Compound	Space group	Case	Functional	Mean distance from Pt to its 5 nearest neighbours [Å]
La2NiPtGe4	Amm2	1 + 1 superlattice	r²SCAN	2.516